Ru(EtCp) adsorbed on Ru(0001)
functional: rev-vdW-DF2
minimum Ru-Ru bond length between adsorbate and surface: 2.43 angstrom
r_max(C–C), adsorbate-internal bonds: 1.52 angstrom
longest ruthenium-carbon bond length in the adsorbate: 2.30 angstrom